DFT results

When TiRh4Al3 in P4/mmm is calculated with PBEsol, the intrinsic resistivity at 300 K is 19 μΩ-cm.

When TiNb2N3 in Cm is calculated with PBEsol, the intrinsic resistivity at 300 K is 28 μΩ-cm.

When Y2Ir2Cu in Immm is calculated with PBEsol, the intrinsic resistivity at 300 K is 35 μΩ-cm.

When AgNi2InSb in P3m1 (on the lattice of CoNi2InSb) is calculated with PBEsol, the intrinsic resistivity at 300 K is 8 μΩ-cm.

When BaCdIn3 in I4mm is calculated with r²SCAN, the intrinsic resistivity at 300 K is 24 μΩ-cm.

We ran r²SCAN on CoIrSi4 in R-3m and found that its intrinsic resistivity at 300 K is 24 μΩ-cm.

When Hf2NbSi in P4/mmm is calculated with PBEsol, the intrinsic resistivity at 300 K is 30 μΩ-cm.

We ran r²SCAN on TiVAlN in P-6m2 (in the TiTaAlN lattice) and found that its intrinsic resistivity at 300 K is 68 μΩ-cm.

We ran r²SCAN on V5RhAl2 in P-4m2 (remark: doubtful) and found that its intrinsic resistivity at 300 K is 97 μΩ-cm.

We ran PBEsol on NbMoCo2 in Cmmm and found that its intrinsic resistivity at 300 K is 14 μΩ-cm.

We ran r²SCAN on WNi3 in P63/mmc and found that its intrinsic resistivity at 300 K is 40 μΩ-cm.

We ran PBEsol on ScHfSb in P4/nmm and found that its intrinsic resistivity at 300 K is 39 μΩ-cm.